At the SevenNet-l3i5+D3(BJ) (machine-learned potential) level, Cs2NiO2 (I4/mmm) shows a volume of 26.4 Å³ per atom.
At the r2SCAN meta-GGA level, La7Co3 (No. 186) shows a volume of 27.2 Å³ per atom.